Simulation summary

PBEsol, harmonic predicts that LiPd2Si (Fm-3m) has a lowest Γ-point optical phonon frequency (PBEsol, negative if imaginary) of 144 cm^-1, a PBEsol maximum zone-center phonon frequency without the nonanalytic term of 444 cm^-1, a PBEsol frequency of the softest cell-doubling mode (negative values denote imaginary modes) of 94 cm^-1, a largest imaginary phonon frequency from PBEsol (shown as negative, 0 if none) of 0 cm^-1, a maximum phonon frequency (PBEsol) of 445 cm^-1 and an average phonon frequency (PBEsol) of 232 cm^-1.